Formula  Space group  System  Functional  Remark  Result
single K atom on unsupported 1H-phase MoS$_2$ monolayer with one substitutional O at an upper-face S site  -  -  r2SCAN+rVV10  this method missed its lab check  E$_{bind}$ at the most favourable binding site, free-atom reference, positive when bound 2.41 eV; saddle-point energy for passing through, measured from the free-atom limit 7.84 eV; energy at the most stable site relative to bulk K -1.49 eV; energy of the penetration transition state referenced to bulk K 8.76 eV; energy at the most stable site relative to an adatom on the pristine sheet -0.47 eV; relative energy of the pass-through transition state (zero: adatom on pristine sheet) 9.78 eV
a-InGaZnO (In:Ga:Zn = 1:4:1)  -  O atom (neighbours Ga at 1.82 Å (which has 3 O), Zn at 1.88 Å (4 O), Zn at 1.94 Å (4 O); 2.67 Å from the defect) at an O vacancy (charge +1; the missing O was bonded to 3 Ga; nearest metals Ga at 1.8 Å, Ga at 2.0 Å, Ga at 2.2 Å, Zn at 2.9 Å and Ga at 2.9 Å)  LAK on r2SCAN geometries  a learned potential made the glass; it may ionize in a larger cell; this form is never the stable one in HSE06  s contribution to the local spin moment in the PAW sphere 0.007 electrons; p spin population ρ$_p$ inside the atom's PAW sphere 0.079 electrons
bixbyite In$_2$O$_3$  Ia-3  substitutional Fe on the In site, substitutional site 8a, coordination number 6 with O ligands, mean bond length at the site 2.18 Å  DD-RSH-CAM  this charge state isn't settled  d$_{min}$(Fe–O), q = +3 1.97 Å; Fe displacement from the ideal lattice site, charge state +3 0.19 Å; d$_{min}$(Fe–O), q = +1 1.97 Å; Fe displacement from the ideal lattice site, charge state +1 0.14 Å; d$_{min}$(Fe–O), q = 0 2.08 Å; Fe displacement from the ideal lattice site, charge state 0 0.00 Å
amorphous InGaZnO4 of low density (4.75 g/cm³)  -  Ga atom (bonded to 4 O; 3.32 Å from the defect) at an O vacancy (charge +2; the missing O was bonded to 3 In; nearest metals In at 2.2 Å, In at 2.3 Å, In at 2.6 Å, Ga at 3.3 Å and Zn at 3.7 Å)  HSE06 on r2SCAN geometries  such values missed their lab check; a learned potential made the glass; includes a lasting rearrangement of the glass  NQCC C_Q for Ga-71 -10.4 MHz
Cu + Ba system (two neutral atoms in free space)  -  zero of energy at infinitely separated atoms, lowest electronic state obtained  scalar-relativistic r2SCAN  not checked against measurements  interaction energy at a separation of 1.3 Å 40.19 eV; interaction energy at a separation of 1.4 Å 25.72 eV; interaction energy at a separation of 1.5 Å 16.28 eV; interaction energy at a separation of 1.6 Å 10.10 eV; interaction energy at a separation of 1.8 Å 3.419 eV; interaction energy at a separation of 2 Å 0.544 eV
B at the coincidence interface of Mo(110) with Ta-terminated WC-type TaN(0001)  -  one solute atom per 1.05 nm², matched at 15:14 surface cells, rotated by 0.4°, TaN strained by 1.4% and -0.7%  r²SCAN  not checked against measurements; an idealized interface, with no sites tried inside the TaN  solute trapping energy at the most stable trap site relative to an interstitial site in bulk Mo, negative if trapped -2.00 eV
a-InGaZnO (In:Ga:Zn = 4:2:3)  -  11 O atoms (those within 4 Å of the defect) at interstitial H (charge -1; as H on metal; nearest metals In at 1.8 Å, Ga at 2.3 Å, Ga at 2.7 Å, Zn at 2.8 Å and Zn at 3.0 Å)  r²SCAN  not checked against measurements; a learned potential made the glass; usually not the lowest form at this charge; without the cell's charged background, about 0.2 eV higher per unit of positive charge  average defect-induced change in the initial-state O 1s binding energy of the same atoms -0.04 eV
Tl$_9$Pd$_{13}$  P-3m1  r²SCAN geometry  r2SCAN + spin-orbit coupling + Boltzmann transport with a constant mean free path  not checked against measurements  transverse ordinary magnetoresistance Δρ/ρ$_0$ (three-axis mean, B × mean free path = 100 T·nm) 6.0 %; transverse ordinary magnetoresistance Δρ/ρ$_0$ (three-axis mean, B × mean free path = 1000 T·nm) 91 %; orbital LMR at B × MFP = 100 T nm (mean of three axes) 3.1 %; orbital LMR at B × MFP = 1000 T nm (mean of three axes) 35 %